disordered RuO<sub>2</sub> on Ru(0001) with an OH density of 3.8 nm⁻² (ruthenium native-oxide model), reaction O-H* + Hf(NMe2)4 → O-Hf(NMe2)3* + HNMe2 (Hf(NMe2)4 = tetrakis(dimethylamido)hafnium) at a full inhibitor layer of pyridine (bound by pyridine → pyridine*; 1.9 per nm²), in-plane cell area 1.57 nm², pressure of the gas 10 Pa by transition-state theory on r2SCAN+rVV10 (remark: not checked against measurements; one patch of a glass that a learned potential made; the reference layer relaxed to a lower form; with estimated vibrations) → log10 of the net rate per site in s⁻¹ at 150 °C, for this reaction in the absence of competing ones 4.1, log10 of the net rate per site in s⁻¹ at 250 °C, for this reaction in the absence of competing ones 4.1, log10 of the net rate per site in s⁻¹ at 350 °C, for this reaction in the absence of competing ones 4.0
bare TiN(100) surface, reaction [C2H5S2]* + Ru(tmm)(CO)3 → [C2H5S2]Ru(tmm)(CO)2* + CO (Ru(tmm)(CO)3 = tricarbonyl(trimethylenemethane)ruthenium) at a full inhibitor layer of 1,2-ethanedithiol (bound by ethanedithiol → C2H5S2* + ½ H2; 3.4 per nm²), less one molecule per cell,, in-plane cell area 1.78 nm², pressure of the gas 10 Pa by transition-state theory on r2SCAN+rVV10 (remark: not checked against measurements; a higher saddle may lie on the way; an unconfirmed saddle; other bonds change too; the reference layer relaxed to a lower form; with estimated vibrations) → log10 of the net rate per site in s⁻¹ at 150 °C, for this reaction in the absence of competing ones -12.3, log10 of the net rate per site in s⁻¹ at 250 °C, for this reaction in the absence of competing ones -10.4, log10 of the net rate per site in s⁻¹ at 350 °C, for this reaction in the absence of competing ones -9.1
bare Cu(111) surface, reaction Ru(tmm)(CO)3 → Ru(tmm)(CO)2* + CO* (Ru(tmm)(CO)3 = tricarbonyl(trimethylenemethane)ruthenium) at a full inhibitor layer of p-toluidine (bound by toluidine → C7H8N* + ½ H2; 4.0 per nm²), less one molecule per cell,, in-plane cell area 1.48 nm², pressure of the gas 10 Pa by transition-state theory on r2SCAN+rVV10 (remark: not checked against measurements; from a constrained structure, not a true saddle; the inhibitors move aside, over an unknown barrier; the product can fall back, so it assumes a further step that takes 1 s; the top may be a constrained point on the way into the layer; with estimated vibrations) → log10 of the net rate per site in s⁻¹ at 150 °C, for this reaction in the absence of competing ones -4.0, log10 of the net rate per site in s⁻¹ at 250 °C, for this reaction in the absence of competing ones -5.7, log10 of the net rate per site in s⁻¹ at 350 °C, for this reaction in the absence of competing ones -6.9
H-terminated 4H-SiC(0001) (one H per surface Si atom), reaction Si-H* + Hf(MeCp)2Me(OMe) → Si-Me* + HfH(MeCp)2(OMe) (Hf(MeCp)2Me(OMe) = methoxo(methyl)bis(methylcyclopentadienyl)hafnium), in-plane cell area 0.98 nm², pressure of the gas 10 Pa by transition-state theory on optB88-vdW//r2SCAN+rVV10 (remark: r2SCAN+rVV10 missed its lab check on sticking probabilities; a lower path may exist; on the hexagonally stacked one of this polytype's two terraces; with estimated vibrations) → log10 of the net rate per site in s⁻¹ at 150 °C, for this reaction in the absence of competing ones -25.7, log10 of the net rate per site in s⁻¹ at 250 °C, for this reaction in the absence of competing ones -21.6, log10 of the net rate per site in s⁻¹ at 350 °C, for this reaction in the absence of competing ones -18.8, log10 of the net rate per site in s⁻¹ at 450 °C, for this reaction in the absence of competing ones -16.8
a-Si<sub>3</sub>N<sub>4</sub> with 4.3 F/nm² and 4.3 NH/nm², reaction F* + Hf(OtBu)4 → OtBu* + HfF(OtBu)3 (Hf(OtBu)4 = tetrakis(tert-butoxo)hafnium), in-plane cell area 1.16 nm², pressure of the gas 10 Pa by transition-state theory on ωB97M-V//r2SCAN+rVV10 (remark: r2SCAN+rVV10 missed its lab check on sticking probabilities; crowded by its periodic images; its edge-sharing tetrahedra may be unusually reactive; one patch of a glass that a learned potential made; the slab has a lower form; with estimated vibrations) → log10 of the net rate per site in s⁻¹ at 150 °C, for this reaction in the absence of competing ones -3.2, log10 of the net rate per site in s⁻¹ at 250 °C, for this reaction in the absence of competing ones -3.6, log10 of the net rate per site in s⁻¹ at 350 °C, for this reaction in the absence of competing ones -3.9, log10 of the net rate per site in s⁻¹ at 450 °C, for this reaction in the absence of competing ones -4.1
aminated monoclinic HfO2(001), with 3.8 bridging NH2 and 3.8 bridging OH per nm², reaction O-H* + HfCl4 → O-HfCl3* + HCl at a full inhibitor layer of aniline (bound by aniline + NH2* → C6H6N* + NH3; 3.8 per nm²), 1.06 nm² cell, gas at 10 Pa by transition-state theory on optB88-vdW//r2SCAN+rVV10 (remark: not checked against measurements; from a constrained structure, not a true saddle; the slab has a lower form; the true top may be higher; with estimated vibrations) → log10 of the net rate per site in s⁻¹ at 150 °C, for this reaction in the absence of competing ones -17.6, log10 of the net rate per site in s⁻¹ at 250 °C, for this reaction in the absence of competing ones -14.4, log10 of the net rate per site in s⁻¹ at 350 °C, for this reaction in the absence of competing ones -12.2
bare Co(0001), reaction RuCpEt(CO)2 → Ru(C5H5)(CO)2* + Et* (RuCpEt(CO)2 = dicarbonyl(cyclopentadienyl)(ethyl)ruthenium), 0.84 nm² cell, gas at 10 Pa by transition-state theory on r2SCAN+rVV10 (remark: this method missed its lab check on sticking probabilities; a lower path may exist; a structure isn't fully relaxed; with estimated vibrations) → log10 of the net rate per site in s⁻¹ at 150 °C, for this reaction in the absence of competing ones 4.0, log10 of the net rate per site in s⁻¹ at 250 °C, for this reaction in the absence of competing ones 4.2, log10 of the net rate per site in s⁻¹ at 350 °C, for this reaction in the absence of competing ones 4.1, log10 of the net rate per site in s⁻¹ at 450 °C, for this reaction in the absence of competing ones 4.1
(2×1)-reconstructed Si(100) with each dimer capped by one NH<sub>2</sub> and one H (NH<sub>2</sub> groups all on the same side of the row), reaction Si-H* + Ru(dmbd)(CO)3 → Si-Ru(CO)3(dmbd·H)* (Ru(dmbd)(CO)3 = tricarbonyl(2,3-dimethylbutadiene)ruthenium), in-plane cell area 1.18 nm², pressure of the gas 10 Pa by transition-state theory on HSE06-D3(BJ)//r2SCAN+rVV10 (remark: r2SCAN+rVV10 missed its lab check on sticking probabilities; the product can fall back, so it assumes a further step that takes 1 s; the saddle may be that of another motion; with estimated vibrations) → log10 of the net rate per site in s⁻¹ at 150 °C, for this reaction in the absence of competing ones -12.1, log10 of the net rate per site in s⁻¹ at 250 °C, for this reaction in the absence of competing ones -11.5, log10 of the net rate per site in s⁻¹ at 350 °C, for this reaction in the absence of competing ones -12.0, log10 of the net rate per site in s⁻¹ at 450 °C, for this reaction in the absence of competing ones -12.4
bare Ru(0001), reaction Ru(EtCp)2 → C14H17Ru* + H* (by C-H scission; Ru(EtCp)2 = bis(ethylcyclopentadienyl)ruthenium) at a full inhibitor layer of (dimethylamino)dimethyl(octyl)silane (bound by SiMe2(nOct)(NMe2) → SiC12H28N* + ½ H2; 1.9 per nm²), 1.57 nm² cell, gas at 10 Pa by transition-state theory on r2SCAN+rVV10 (remark: not checked against measurements; assumes that the H is carried off; with estimated vibrations) → log10 of the net rate per site in s⁻¹ at 150 °C, for this reaction in the absence of competing ones -0.1, log10 of the net rate per site in s⁻¹ at 250 °C, for this reaction in the absence of competing ones -0.4, log10 of the net rate per site in s⁻¹ at 350 °C, for this reaction in the absence of competing ones -0.5
OH-terminated wz-CoO(0001), 5.7 bridge-bonded OH per nm², a model for cobalt's native oxide, reaction O-H* + HfCl4 → O-HfCl3* + HCl at a full inhibitor layer of 3-hexyne (bound by hexyne + H* → C6H11*; 2.8 per nm²), less one molecule per cell,, in-plane cell area 1.40 nm², pressure of the gas 10 Pa by transition-state theory on optB88-vdW//r2SCAN+rVV10 (remark: not checked against measurements; from a constrained structure, not a true saddle; the products lie above the transition state; this method nearly closes the oxide's gap; with estimated vibrations) → log10 of the net rate per site in s⁻¹ at 150 °C, for this reaction in the absence of competing ones 1.1, log10 of the net rate per site in s⁻¹ at 250 °C, for this reaction in the absence of competing ones 3.3, log10 of the net rate per site in s⁻¹ at 350 °C, for this reaction in the absence of competing ones 4.0
bare Mo(110) surface, reaction [C8H18O3P]* + Mo(CO)6 → [C8H18O3P]Mo(CO)5* + CO at a full inhibitor layer of octylphosphonic acid (bound by OctPO3H2 → PC8H18O3* + ½ H2; 5.9 per nm²), in-plane cell area 1.54 nm², pressure of the gas 10 Pa by transition-state theory on optB88-vdW//r2SCAN+rVV10 (remark: not checked against measurements; from a constrained structure, not a true saddle; the final products' energy is unknown; with estimated vibrations) → log10 of the net rate per site in s⁻¹ at 150 °C, for this reaction in the absence of competing ones -142.4, log10 of the net rate per site in s⁻¹ at 250 °C, for this reaction in the absence of competing ones -115.8, log10 of the net rate per site in s⁻¹ at 350 °C, for this reaction in the absence of competing ones -97.8
W(110), with half a layer of O in threefold hollows (2×1), reaction Hf(NMe2)4 → Hf(NMe2)3* + NMe2* (Hf(NMe2)4 = tetrakis(dimethylamido)hafnium) at a full inhibitor layer of butanethiol (bound by BuSH → C4H9S* + ½ H2; 5.3 per nm²), less one molecule per cell,, 1.70 nm² cell, gas at 10 Pa by transition-state theory on rev-vdW-DF2//r2SCAN+rVV10 (remark: not checked against measurements; from a constrained structure, not a true saddle; the final products' energy is unknown; the reference layer relaxed to a lower form; with estimated vibrations) → log10 of the net rate per site in s⁻¹ at 150 °C, for this reaction in the absence of competing ones -41.8, log10 of the net rate per site in s⁻¹ at 250 °C, for this reaction in the absence of competing ones -35.2, log10 of the net rate per site in s⁻¹ at 350 °C, for this reaction in the absence of competing ones -30.7